Simulation summary

| formula | system | theory | remark | 0 K thermochemical threshold energy [eV] |
|---|---|---|---|---|
| hmds⁻ formation by dissociative electron attachment to gas-phase MoCl₅(hmds), with neutral MoCl₅ as co-fragment | hmds: bis(trimethylsilyl)amido | r²SCAN-D4//ωB97X-D3(BJ) | not checked against measurements | -1.04 |